Calculated properties

formula	space group	theory	heat of formation [eV per atom]
Ba1 Se5 Ti2	Cm	DFT-r2SCAN	-1.55